Simulation summary

Sc5Mg2Pd2Au in P4/mbm / r²SCAN / average Sc Bader charge: 1.40 e / average Mg Bader charge: 0.62 e / average Pd Bader charge: -2.85 e / average Au Bader charge: -2.52 e
C24H24MnN6O4 in P-1 / r2SCAN+rVV10 / average N Bader charge: -0.98 e / average H Bader charge: 0.06 e / average Mn Bader charge: 1.60 e / average C Bader charge: 0.33 e / average O Bader charge: -1.29 e
C13H22O3 in P21 / r2SCAN+rVV10 / average C Bader charge: 0.21 e / average H Bader charge: 0.04 e / average O Bader charge: -1.19 e
Y2RuGe in Amm2 / r²SCAN / average Y Bader charge: 1.55 e / average Ru Bader charge: -1.71 e / average Ge Bader charge: -1.38 e
Pt3Bi4 in C2/m / r²SCAN / average Pt Bader charge: -0.78 e / average Bi Bader charge: 0.58 e
LaNi5Sn in P6_3/mmc / r²SCAN / average La Bader charge: 1.39 e / average Ni Bader charge: -0.31 e / average Sn Bader charge: 0.14 e
C6H24F6N2O2Sn in C2/m / r2SCAN+rVV10 / average N Bader charge: -1.11 e / average H Bader charge: 0.21 e / average Sn Bader charge: 2.82 e / average C Bader charge: 0.24 e / average O Bader charge: -1.25 e / average F Bader charge: -0.77 e
Zr2TiNiPd3As4 in Pm / r²SCAN / average Zr Bader charge: 1.63 e / average Ti Bader charge: 1.49 e / average Ni Bader charge: -0.15 e / average Pd Bader charge: -0.42 e / average As Bader charge: -0.84 e
Tl4VF7 in C2/m / r2SCAN+U / average Tl Bader charge: 0.84 e / average V Bader charge: 2.11 e / average F Bader charge: -0.78 e
Ba6Y2Al4O15 in P2/c / r²SCAN / average Ba Bader charge: 1.56 e / average Y Bader charge: 2.22 e / average Al Bader charge: 2.54 e / average O Bader charge: -1.60 e
C10H6Br2Cl2CuI2N2 in C2/c / r2SCAN+rVV10 / average Cl Bader charge: -0.63 e
CePuH2Br4 in P-6m2 / r2SCAN+rVV10 / average Ce Bader charge: 1.87 e / average Pu Bader charge: 1.84 e / average H Bader charge: -0.58 e / average Br Bader charge: -0.64 e
MgIn4Ga in C2/m / r²SCAN / average Mg Bader charge: 1.44 e / average In Bader charge: -0.27 e / average Ga Bader charge: -0.35 e
LiTcO4·3H2O in P6_3mc / r2SCAN+rVV10 / average Li Bader charge: 0.91 e / average Tc Bader charge: 2.59 e / average O Bader charge: -1.03 e / average H Bader charge: 0.62 e
CaAg2 in Cmcm / r²SCAN / average Ca Bader charge: 1.38 e / average Ag Bader charge: -0.69 e
Rb3Ce3TiTe8 in R-3m / r2SCAN+rVV10 / average Rb Bader charge: 0.79 e / average Ce Bader charge: 1.70 e / average Ti Bader charge: 1.61 e / average Te Bader charge: -1.13 e
K2Li(SCN)3 in Pna2_1 / r²SCAN / average K Bader charge: 0.86 e / average Li Bader charge: 0.90 e / average C Bader charge: 0.53 e / average N Bader charge: -1.50 e / average S Bader charge: 0.09 e
Sb16Se21S3 in P-1 / r2SCAN+rVV10 / average Sb Bader charge: 1.04 e / average Se Bader charge: -0.67 e / average S Bader charge: -0.85 e
KNa2PuBr6 in R3 / r2SCAN+U / average K Bader charge: 0.86 e / average Na Bader charge: 0.88 e / average Pu Bader charge: 1.97 e / average Br Bader charge: -0.76 e
ScWRu2 in P4/mmm / r²SCAN / average Sc Bader charge: 1.50 e / average W Bader charge: 0.69 e / average Ru Bader charge: -1.10 e
CrGa2 in P4/mmm / r²SCAN / average Cr Bader charge: 0.45 e / average Ga Bader charge: -0.22 e
Ca2MnIr4Ge3 in P-4m2 / r²SCAN / average Ca Bader charge: 1.44 e / average Mn Bader charge: 0.77 e / average Ir Bader charge: -1.14 e / average Ge Bader charge: 0.30 e
C16H20N2OS in P-1 / r2SCAN+rVV10 / average C Bader charge: 0.16 e / average H Bader charge: 0.06 e / average O Bader charge: -1.26 e / average N Bader charge: -1.32 e / average S Bader charge: 0.15 e
BaPd2SnSb in P21/m / r²SCAN / average Ba Bader charge: 1.28 e / average Pd Bader charge: -0.68 e / average Sn Bader charge: 0.19 e / average Sb Bader charge: -0.10 e
CuAuTe2 in C2/m / r2SCAN+rVV10 / average Cu Bader charge: 0.21 e / average Au Bader charge: -0.21 e / average Te Bader charge: 0.00 e
La6Sn2SbTe3 in C2/m / r2SCAN+rVV10 / average La Bader charge: 1.55 e / average Sn Bader charge: -1.78 e / average Sb Bader charge: -1.66 e / average Te Bader charge: -1.35 e
Rb4PbBr6 in R-3c / r2SCAN+rVV10 / average Rb Bader charge: 0.85 e / average Pb Bader charge: 1.14 e / average Br Bader charge: -0.76 e
CaLa3Ru in Pm-3m / r²SCAN / average Ca Bader charge: 0.50 e / average La Bader charge: 0.49 e / average Ru Bader charge: -1.98 e
TeOF2 in Pnna / r2SCAN+rVV10 / average Te Bader charge: 2.65 e / average O Bader charge: -1.19 e / average F Bader charge: -0.73 e
Li4PbO4 in Cmcm / r²SCAN / average Li Bader charge: 0.89 e / average Pb Bader charge: 1.90 e / average O Bader charge: -1.36 e
half-Heusler DyPtSb / r²SCAN / average Dy Bader charge: 1.66 e / average Pt Bader charge: -1.43 e / average Sb Bader charge: -0.23 e
CaPdSb in P-6m2 / r²SCAN / average Ca Bader charge: 1.42 e / average Pd Bader charge: -0.81 e / average Sb Bader charge: -0.61 e